Computed values

| formula | symmetry | method | remark | m_e* [m_e] |
|---|---|---|---|---|
| BBe2F2KO3 | R32 | AM05 | - | 0.59 |
| MgSe3Te3Zn5 | P3m1 | vdW-DF-cx | doubtful: the differences between the cells may be largely numerical noise or rounding | 0.12 |
| MgO3Zn2 | Cc | optB88-vdW | - | 0.25 |
| ZrGeSi2O8 | P3m1 | DFT-r2SCAN | - | 0.71 |